Simulation summary

Crystal & Symmetry & Method & Remark & Result \\
\hline
Ba$_{2}$SrCaAg & P4/mmm, no. 123 & DFT (PBEsol) & - & formation energy -0.05 eV/atom \\
Hf2NbBi & P4/mmm & r2SCAN meta-GGA & without LO-TO splitting & highest zone-center phonon frequency 199 cm-1 \\